Computed values

compound & symmetry & system & functional & result \\
\hline
Ta₄InC₂P & P6̄m2 & Nb dopant on a Ta site (site 1 of 2), 1 in 16 & r2SCAN & a-axis length 3.236 Å; unit-cell parameter c 12.89 Å; average distance from the dopant site to its 3 nearest neighbors 2.256 Å; change in cell volume per atom 0.071 % \\
Mo₆CoAg & Pm3̄ & - & PBEsol & a-axis length 4.913 Å \\
FeCo₂NiB₄ & Pm & Al dopant on a B site (site 3 of 4), 1 in 16 & r2SCAN & a-axis length 3.938 Å; b lattice parameter 3.121 Å; unit-cell parameter c 5.146 Å; average distance from the dopant site to its 9 nearest neighbors 2.206 Å; change in cell volume per atom 3.585 % \\
Ge₇S₃SeTe₃ & P1 & - & PBEsol & a-axis length 3.962 Å; b lattice parameter 4.176 Å; unit-cell parameter c 19.71 Å \\
TiTa3RuCo7 & R3m & Fe substituting for Ru, 1 in 4 & PBEsol & a-axis length 4.702 Å; unit-cell parameter c 23.28 Å; average distance from the dopant site to its 6 nearest neighbors 2.359 Å; change in cell volume per atom -0.657 % \\
Rh₃Ni₂ & I4/mmm & Pd dopant on a Rh site (next to 4 Ni and 8 Rh), 1 in 15 & r2SCAN & a-axis length 2.659 Å; unit-cell parameter c 17.72 Å; average distance from the dopant site to its 12 nearest neighbors 2.657 Å; change in cell volume per atom 0.337 % \\
BeP2 & C2/c & - & PBEsol & a-axis length 9.993 Å; b lattice parameter 9.992 Å; unit-cell parameter c 7.867 Å; cell angle beta (conventional cell) 108.5 deg \\
AuGa & - & (101̄0) slab, about 10 Å thick & PBEsol & a-axis length 3.852 Å; b lattice parameter 5.722 Å; mean nearest-neighbor separation 2.594 Å; thickness d from the bottommost to the topmost atom 8.342 Å \\